DFT results

When the gas-phase dissociation CF3CF2CH3 → C2F5 + CH3 (parent molecule: 1,1,1,2,2-pentafluoropropane) is calculated with ωB97M-V//ωB97X-D3(BJ) (remark: not checked against measurements), the bond dissociation energy at 0 K is 4.28 eV.
When a polar o-phase (Pca21) Hf₀.₅Zr₀.₅O₂ (001) film with 2 layers of metal ions and vacuum on both sides (polar axis c, Hf and Zr in alternate planes, 1×2 cell, with 1 × (O²⁻ added on the positive face and O²⁻ taken off on the negative face) per 53 Å² cell, faces named by its polarization as cut) is calculated with LDA on r2SCAN+rVV10 geometries (remark: not checked against measurements; the film left that phase as it relaxed, and what it became depends on the search; rough, as the bare film leaves this phase), the energy change from the bare film (per pair of charges put on the faces, negative if favorable) is -1.495 eV.
We ran r2SCAN+rVV10 on Hf₀.₅Zr₀.₅O₂:(Al,Ta) in the polar Pca2₁ phase, on 6.25% and 6.25% of cation sites respectively ((001) film at -2% biaxial strain, one quasi-random Hf14Zr14Al2Ta2O64 cell) (remark: not checked against measurements) and found that its lattice constant a is 5.147 Å, its lattice constant b is 4.898 Å and its lattice constant c is 5.105 Å.
We ran HSE06 on r2SCAN geometries on a Zn atom (bonded to 3 O; to 4 O without the defect; 1.66 Å from the defect) at an O vacancy (charge 0; the missing O was bonded to 2 In and 2 Zn; nearest metals Zn at 1.7 Å, In at 1.7 Å, In at 2.3 Å, Zn at 3.0 Å and Ga at 3.5 Å) in a-In–Ga–Zn–O with cation ratio In:Ga:Zn = 1:1:2 (remark: such values missed their lab check; a learned potential made the glass; the structure isn't a minimum in HSE06) and found that its quadrupole coupling C_Q of ⁶⁷Zn is 7.4 MHz.